{"formula": "tetragonal Be2SeTe", "sg": "I-42d", "case": "(110) surface, 11.4 Å film", "xc": "HSE03", "computed band gap [eV]": 2.58}
{"formula": "orthorhombic Li7AuN2", "sg": "Cmmm", "case": "substitutional Si on the N site, 1 in 12", "xc": "SevenNet-0 (machine-learned potential)", "energy of substitution [eV]": 1.17}